First-principles data

We ran PBEsol ΔSCF on r2SCAN geometries on Al on Hf's site next to Nb on Hf's site in monoclinic HfO2 (P21/c) (charge 0, atom: Nb with 7 O at 1.93 to 2.31 Å, part of the defect) (remark: such values missed their lab check, which had only other elements) and found that its core-level Nb 3d binding-energy shift (relative to Nb on Hf's site at charge +1) is -0.43 eV.